We ran LDA on the (111) Mg$_{3}$Pd surface [Pm$\bar{3}$m] (slab thickness = 7.2 Å) and found that its work function is 3.7 eV. When GeSnC$_{2}$ [R3m] is calculated with WC, the computed band gap is 0.0 eV. When a Se-on-Cl substitution (next to 1 Mg and 2 Zn) in a sheet of ZnMg$_{2}$Cl$_{6}$ (substituted fraction x = 1/18) is calculated with LDA, the net spin moment of the cell is 1 μB and the largest spin moment on one atom is 0.701 μB. When a neutral vanadium vacancy in FeMnV$_{2}$ [P4/mmm] (cell size N$_{atoms}$ = 32) is calculated with PBE (remark: doubtful), the net spin moment of the cell is 0.748 μB. We ran LDA on a sheet of HfTaSe4 [P2/m] (1 layer) and found that its work function is 5.1 eV. We ran PBEsol on the (11$\bar{2}$0) layered MoLiO$_{2}$ surface [R$\bar{3}$m] (slab thickness = 6.9 Å) and found that its work function is 3.5 eV. When a (110) film of InAs (about 9 Å thick, with Sb for the outermost As) is calculated with HSEsol, the computed smallest direct gap is 1.262 eV. We ran r2SCAN on an As-on-Ge substitution in wurtzite SiGe [P6$_{3}$mc] (As doping level: 5.56%) and found that its lattice constant a is 3.914 Å, its lattice constant c is 6.416 Å, its mean distance from the doped site to its 4 nearest neighbours is 2.437 Å and its change in volume per atom is -0.006 %. When a P-on-S substitution (site 3 of 4) in Mo$_{3}$NbS$_{8}$ [Pmm2] (P doping level: 6.25%) is calculated with PBE+D3(BJ) (remark: doubtful), the density of states within about 0.4 eV of the Fermi level is 0.341 states/eV per atom. When the (001) surface of rock-salt GaN [Fm-3m] (10.7 Å film) is calculated with HSE06, the ionization energy is 5.3 eV. In the lab, GaN (P63mc) shows an ionisation energy of 7.5 eV (p-type; sum of electron affinity and band gap). When the (110) zinc blende boron phosphide surface [F$\bar{4}$3m] (slab thickness = 8.0 Å) is calculated with HSE06, the electron affinity is 4.8 eV. We ran PBE on SiCO$_{4}$ [Cc] and found that its mean electron effective mass is 0.58 m_e. We ran PBEsol on the (001) surface of Sn4Ge3 [C2/m] (12.1 Å film) and found that its work function is 4.3 eV. When the (100) GaIn$_{2}$Te$_{3}$ surface [Immm] (slab thickness = 8.7 Å) is calculated with PW91, the work function is 4.7 eV. We ran WC on the (001) face of ZnWO$_{4}$ (zinc tungstate) [P2/c] (slab thickness = 12.3 Å) and found that its computed smallest direct gap is 2.998 eV. When a neutral Cu vacancy (site 4 of 4) in Cu$_{7}$InO$_{4}$ [C2/m] (cell size N$_{atoms}$ = 24) is calculated with PBEsol, the mean outward shift of the defect site's first shell of neighbours is -0.020 Å and the largest shift of a host atom is 0.194 Å. When a selenium-for-tellurium substitution (Se_Te) in WVS2Te2 [P-6m2, no. 187] (1 in 8) is calculated with r²SCAN+rVV10 (remark: doubtful: it includes the strain energy of another functional's geometry), the substitution energy is -1.1 eV. When the (100) AlB$_{2}$N$_{3}$ surface [I$\bar{4}$m2] (slab thickness = 6.8 Å) is calculated with PBEsol, the surface energy is 2.3 J/m2. We ran r2SCAN on the (100) surface of SnO2 [I4/m] (16.2 Å film) and found that its ionization energy is 7.5 eV. When SnO2 (P42/mnm) is measured, the ionisation energy is 7.9 eV. We ran r2SCAN on a sheet of NbTa$_{3}$S$_{8}$ and found that its formation energy is -1.2 eV/atom. When a neutral Pd vacancy (8-fold site) in LaPd5 [P6/mmm] (36-atom cell) is calculated with PBEsol, the density of states within about 0.4 eV of the Fermi level is 0.710 states/eV per atom. When Cu$_{3}$AgPt$_{2}$ [Amm2] is calculated with PET-OMAD-S (machine-learned potential), the bulk modulus is 174 GPa. When NbTaC [P3m1] is calculated with PBE, the volume is 14 Å³/atom. When a neutral As antisite on the Ta site in NbTaAsP [Imm2] (cell size N$_{atoms}$ = 36) is calculated with PBEsol, the density of states within about 0.4 eV of the Fermi level is 0.311 states/eV per atom.